TlK2AsBr6 [#146] by PBEsol => second-order elastic constant C13 14.23 GPa, second-order elastic constant C33 16.81 GPa, second-order elastic constant C44 9.62 GPa, Hill-averaged Poisson ratio 0.350, polycrystalline P-wave velocity 2.487 km/s, transverse elastic wave velocity in the polycrystal 1.195 km/s
TaSnSe2 [P-6m2] by rev-vdW-DF2 => second-order elastic constant C13 22.56 GPa, second-order elastic constant C33 148.3 GPa, second-order elastic constant C44 6.04 GPa, Hill-averaged Poisson ratio 0.336
Sn3S5Se [R3] by LDA => second-order elastic constant C13 20.62 GPa, second-order elastic constant C33 33.47 GPa, second-order elastic constant C44 13.31 GPa, Hill-averaged Poisson ratio 0.247
SnCdNa2Br6 [#146] by r²SCAN => second-order elastic constant C13 19.92 GPa, second-order elastic constant C33 35.87 GPa, second-order elastic constant C44 10.63 GPa, Hill-averaged Poisson ratio 0.343, polycrystalline P-wave velocity 2.967 km/s, transverse elastic wave velocity in the polycrystal 1.451 km/s